Computed values

BSE on r2SCAN predicts that trigonal Cs2LiAlCl6 [P-3m1] has a Li K-edge XLD of 2.20 Mb and an E_CBM − E_peak for the first Li K-edge XANES peak (BSE) of 0.1 eV.